Simulation summary

We ran HSE06 on a defect pair of interstitial hydrogen and substitutional sulfur on the oxygen site in monoclinic hafnium dioxide [P2₁/c] (on the O site with 3 Hf neighbours at a mean 2.08 Å, net spin 1 μB at charge +2 and 0 μB at charge +1) (remark: it has rearranged away from the named sites; one charge is never the lowest (negative U); such values missed their lab check) and found that its full width at half maximum of the emission band at 0 K for electron capture at charge +2 is 0.61 eV.
When substitutional chlorine on the oxygen site in bixbyite yttrium(III) oxide (net spin 1 μB at charge 0 and 2 μB at charge -1) is calculated with HISS (remark: the host also self-traps holes; such values missed their lab check), the 0 K emission peak width (FWHM) for capture of a VBM hole by the -1 charge state is 0.57 eV.